DFT results

crystal, functional, lowest zone-center optical phonon frequency (negative if imaginary) [cm^-1]
hexagonal tripotassium antimonide, SevenNet-l3i5 (machine-learned potential), 30.94